r2SCAN predicts that monoclinic La6Pd9Au3Si2Sb10 [P2, #3] (dopants on mutually distant sites) (remark: doubtful: the reference from which the result counts may be unsound) has an energy change ΔE on forming the pair from isolated defects of -0.197 eV.